According to DFT (r2SCAN), tetragonal Zn8Ir4Mg (space group I4/mmm, no. 139) has a real part of the dielectric function at 633 nm of -4.6 and an imaginary part of the dielectric function at 633 nm of 6.7.
According to DFT (r2SCAN), Cr6NiIr5 (space group Immm) has a magnetization M of 0.0 Bohr magnetons per atom.
At the DFT (r2SCAN) level, tetragonal Ru2WV3 (space group P4/mmm, no. 123) shows a magnetization M of 0.1 Bohr magnetons per atom.
According to DFT (r2SCAN), orthorhombic Sc3La (space group Imm2, no. 44) has a magnetization M of 0.2 Bohr magnetons per atom.
At the r2SCAN+rVV10 level, tetragonal Al2Te5 (space group I4/m, no. 87) shows a distance to the convex hull of 0.0 meV per atom, a cohesive energy of 3.24 eV/atom, a ρ_calc of 5.16 g/cc and a formation enthalpy with spin-orbit coupling of -0.377 eV/atom.
According to DFT (r2SCAN), Y3Cu3Sb4 (space group I-43d) has a V_zz(Y) of 3.68 ×10²¹ V/m², an EFG asymmetry (Y) of 0.00, a V_zz(Cu) of 0.39 ×10²¹ V/m², an EFG asymmetry (Cu) of 0.00, a size of the Cu NMR quadrupolar coupling C_Q of 2.05 MHz and a highest Cu NQR frequency of 1.03 MHz.
At the DFT (r2SCAN) level, monoclinic elemental manganese (space group C2/m, no. 12) shows a largest sphere-integrated spin magnetisation of 3.79 μ_B. Measurements on Mn (α (A12), I-43m) find an ordered moment of 0.5 μB (for Mn, 24g2 site).
According to r2SCAN+rVV10, monoclinic PuNaGe2Br8 (space group P2/m, no. 10) has a formation energy of -1.2 eV/atom.
At the r2SCAN+rVV10 level, orthorhombic MgHBr (space group Pbca, no. 61) shows a Mg–H nearest-neighbor distance of 1.90 Å and a Mg–Br nearest-neighbor distance of 2.69 Å.
At the DFT (r2SCAN) level, monoclinic RhTi2Ge2 (space group C2/m, no. 12) shows an unscreened free-carrier plasma energy ħω_p of 2.88 eV, a minimum Drude plasma frequency over polarization directions of 2.73 eV, a lowest plasmon energy ħω_pl of 18.50 eV, a solar absorptance at zero transmittance of 45 %, a fraction of daylight transmitted by a 10-nm-thick film of 24 % and a width of the hyperbolic region of 0.00 eV.
At the DFT (r2SCAN) level, orthorhombic AgCaO2 (space group Pmma, no. 51) shows a per-atom electron population of the occupied Ag(4d) states of 9.5, a centre of gravity of the occupied Ag 4d states with respect to the Fermi energy of -4.03 eV, a per-atom electron population of the occupied O(2p) states of 5.2 and a centre of gravity of the occupied O 2p states with respect to the Fermi energy of -3.14 eV.
At the r2SCAN+rVV10 level, monoclinic C13H18BrNO2 (space group P21, no. 4) shows a splitting of the top two valence bands of 0.00 eV.
At the DFT (r2SCAN) level, monoclinic KCsSb2O4 (space group C2, no. 5) shows an n-type DOS effective mass of 1.5 m0, a CB effective density of states at room temperature of 4.4e+19 cm^-3, an E_CB2 − E_CB1 of 1.09 eV, an effective mass (holes) of 3.3 m0, a density-of-states mass m_d* for holes of 7.9 m0 and an effective density of states for holes at room temperature of 5.6e+20 cm^-3.
At the r2SCAN+rVV10 level, orthorhombic MoO2Cl2·H2O (space group Pmn21, no. 31) shows a second-order elastic constant C11 of 31.9 GPa, a second-order elastic constant C12 of 16.3 GPa, a second-order elastic constant C13 of 12.4 GPa, a second-order elastic constant C22 of 85.2 GPa, a second-order elastic constant C23 of 15.9 GPa and a second-order elastic constant C33 of 37.2 GPa.
According to DFT (r2SCAN), orthorhombic In5Sc (space group Cmmm, no. 65) has a ratio of absorption cross-section to particle volume for a small sphere suspended in water at wavelengths of 400 to 700 nm of 8.9 μm²/μm³ and a ratio of absorption cross-section to particle volume for a small sphere suspended in water at wavelengths of 700 to 1350 nm of 2.2 μm²/μm³.
According to DFT (r2SCAN), monoclinic Be2CuBaF8 (space group C2/m, no. 12) has a distance to the convex hull of 43 meV per atom, a cohesive energy of 4.97 eV/atom and a ρ_calc of 3.86 g/cc.
According to DFT (r2SCAN), hexagonal ZnAg2 (space group P-62m, no. 189) has a per-atom electron population of the occupied Ag(4d) states of 9.9, a centre of gravity of the occupied Ag 4d states with respect to the Fermi energy of -5.08 eV, a per-atom electron population of the occupied Zn(3d) states of 10 and a centre of gravity of the occupied Zn 3d states with respect to the Fermi energy of -7.69 eV.
According to r2SCAN+rVV10, monoclinic C7H9CuIN (space group C2/c, no. 15) has a H–C nearest-neighbor distance of 1.09 Å, a N–C nearest-neighbor distance of 1.34 Å, a first-neighbor distance r(C–C) of 1.39 Å, a N–Cu nearest-neighbor distance of 2.00 Å and a Cu–I nearest-neighbor distance of 2.62 Å.
According to hybrid DFT (HSE06), monoclinic OsBr3Cl (space group Cc, no. 9) has a calculated minimum direct band gap of 1.01 eV.
At the r2SCAN+U+rVV10 level, Rb2WCl6 (space group C2/m) shows an effective hole mass parallel to b of 2.5 m0, a m_h* (∥ c) of 4.6 m0 and an effective hole mass m_h along the reciprocal axis a* of 46 m0.
At the DFT (r2SCAN) level, monoclinic CeSbO4Cl (space group C2/m, no. 12) shows a m_h* (∥ a) of 3.1 m0 and an effective hole mass parallel to b of 12 m0.
According to DFT (r2SCAN), tetragonal SnTaLa (space group P4/nmm, no. 129) has a magnetization M of 0.2 Bohr magnetons per atom.
According to r2SCAN shifted to the HSE06 gap, orthorhombic Bi3LiO4Cl2 (space group Amm2, no. 38) has a refractive index for 589 nm light polarised parallel to the a-axis of 2.28, an index of refraction for b-polarized light (589 nm) of 2.29 and an index of refraction for c-polarized light (589 nm) of 2.16.
At the DFT (r2SCAN) level, tetragonal PtPd4CrP (space group P4/mmm, no. 123) shows a shear modulus G of 67.4 GPa, a Young's modulus of elasticity of 180 GPa, a Poisson ratio (ν) of 0.34, a ρ_calc of 11.2 g/cc, an inverse volume compressibility of 184 GPa and a universal anisotropy factor A_U of 0.66.
At the r2SCAN+rVV10 shifted to the HSE06 gap level, triclinic C20H22F4I2N4O2 (space group P-1, no. 2) shows a principal refractive index at 589 nm (50° from a) of 1.61, a principal refractive index at 589 nm (40° from a) of 1.83 and a n at 589 nm along the indicatrix axis 46° from the crystallographic c axis of 1.97.
At the r2SCAN+U level, monoclinic WYbEu2O6 (space group C2/m, no. 12) shows a magnitude of m_s(Eu) with SOC of 6.55 μ_B, a magnitude of m_s(Yb) with SOC of 0.49 μ_B, a magnitude of m_s(W) with SOC of 0.47 μ_B and a total spin moment (SOC included) of 14.02 μB per formula unit.
At the r2SCAN+rVV10 level, orthorhombic MgSrBaTe3 (space group Pnma, no. 62) shows a K_0 of 33 GPa.
According to DFT (r2SCAN), monoclinic In2CuLa8 (space group C2/m, no. 12) has a real part of the dielectric function at 633 nm of -8.5 and an imaginary part of the dielectric function at 633 nm of 25.
According to r2SCAN+U, trigonal CoSrAsO6 (space group P312, no. 149) has a per-atom electron population of the occupied O(2p) states of 4.9 and an occupied O 2p band centre relative to the VBM of -2.43 eV.
According to DFT (r2SCAN), orthorhombic AlIr2Sr2 (space group Immm, no. 71) has a mean Bader atomic volume of strontium of 18.9 Å3, a mean Bader atomic volume of iridium of 32.2 Å3 and a mean Bader atomic volume of aluminum of 11.5 Å3.
At the r2SCAN+U level, monoclinic Pd3NiCs2F12 (space group C2/m, no. 12) shows a cell volume per atom of 17 A^3/atom.
According to r2SCAN+rVV10, orthorhombic Ba2H2O (space group Ibam, no. 72) has a Bader partial charge averaged over Ba sites of 1.46 e, a Bader partial charge averaged over O sites of -1.43 e and a Bader partial charge averaged over H sites of -0.74 e.